DFT results

- AlCl3 on the Al-precovered (16.4 atoms nm⁻²), Al/Sc-terminated Al3Sc(111) surface, surface cell area 1.16 nm²: rev-vdW-DF2 (remark: the surface itself rearranges; an adsorbed state may be short-lived) shortest bond from adsorbate Al to surface Al 2.75 Å, shortest bond from adsorbate Cl to surface Al 2.42 Å, longest Al-Cl bond length within the adsorbate 2.35 Å